Calculated properties

monoclinic ZrO2 in P21/c, Ca on Zr's site next to Ge on Zr's site, charge -2, atom: Ge with 6 O at 1.82 to 2.08 Å, part of the defect
functional: r2SCAN ΔSCF
remark: such values missed their lab check
Ge 2p core-level binding energy shift relative to substitutional Ge on the Zr site in charge state 0: -0.45 eV
initial-state contribution to the Ge 2p core-level shift relative to substitutional Ge on the Zr site in charge state 0: -0.46 eV
final-state component of the Ge 2p CLS (vs. Ge_Zr with q = 0): 0.01 eV

α-quartz SiO₂, (Ge_Si + Liᵢ) complex, charge -1, atom: Ge with 3 O at 1.86 to 1.94 Å, part of the defect
functional: r2SCAN ΔSCF
remark: such values missed their lab check
Ge 2p core-level binding energy shift relative to substitutional Ge on the Si site in charge state 0: -3.08 eV
initial-state contribution to the Ge 2p core-level shift relative to substitutional Ge on the Si site in charge state 0: -2.86 eV
final-state component of the Ge 2p CLS (vs. Ge_Si with q = 0): -0.22 eV

alpha-Al2O3 in R-3c, Ge on Al's site next to Zr on Al's site, charge 0, atom: Ge with 3 O at 1.87 Å, part of the defect
functional: r2SCAN ΔSCF
remark: such values missed their lab check
Ge 2p core-level binding energy shift relative to substitutional Ge on the Al site in charge state +1: -2.24 eV
initial-state contribution to the Ge 2p core-level shift relative to substitutional Ge on the Al site in charge state +1: -1.87 eV
final-state component of the Ge 2p CLS (vs. Ge_Al with q = +1): -0.37 eV

Al2O3 on Ge(001), Ge atom (bonded to 1 N at 1.92 Å and 3 Ge at 2.47 to 2.58 Å; bonded to the added N; 1.8 Å into the Ge from the interface) at a Ge dangling bond (backed by three Ge) with N in place of the Ge (charge -1; spin moment 1 μB; 1.2 Å into the Ge from the interface) in a stack
functional: r2SCAN ΔSCF on HSE06 geometries
remark: atoms' shifts narrowly missed their lab check; one small model of the interface; the mean of any spin-split line
Ge 2p core-level shift relative to the mean binding energy inside defect-free Ge: -0.10 eV

α-quartz GeO₂ in P3₁21, (V_Ge + V_O) complex, charge -2, atom: Ge with 5 O at 1.81 to 1.93 Å, 2.2 Å from the defect
functional: r2SCAN ΔSCF
remark: such values missed their lab check; an unsure alignment
EB(Ge 2p) − EB(Ge 2p, perfect crystal): -1.07 eV
initial-state contribution to the Ge 2p core-level shift relative to the perfect crystal: -0.91 eV

diamond-cubic Ge in Fd-3m, Bi on Ge's site next to Ga on Ge's site, at the measured lattice, charge 0, atom: Ge with 1 Ga at 2.40 Å and 3 Ge at 2.44 Å, 2.4 Å from the defect
functional: r2SCAN ΔSCF
remark: such values missed their lab check; one k-point can split like atoms by about 0.3 eV
EB(Ge 2p) − EB(Ge 2p, perfect crystal): -0.28 eV
initial-state contribution to the Ge 2p core-level shift relative to the perfect crystal: -0.26 eV
final-state contribution to the Ge 2p core-level shift relative to the perfect crystal: -0.02 eV